clean (111) surface of rhodium, surface Rh atom (bonded to 9 Rh, and to S of the adsorbate; 0.1 Å above the adsorbate-free surface's top heavy atom) beside intact adsorbed SOCl2, coverage 1.01 per nm²; r²SCAN on r²SCAN+rVV10 geometries (remark: at best metastable, as a reacted form is lower); net Bader charge of the rhodium atom in the ground state: -0.05 e; Bader charge on Rh in the core-hole state, including the charge of the hole: -0.15 e